1. Ta(CH3)3Cl2 on the Si-terminated (10-12) surface of TaSi2 precovered with 17.7 Ta/nm², 1.53 nm² cell: rev-vdW-DF2 (remark: the surface itself rearranges; it may split as it lands; the layer has a lower arrangement that the search missed) longest carbon-hydrogen bond length in the adsorbate 1.19 Å, longest tantalum-chlorine bond length in the adsorbate 2.57 Å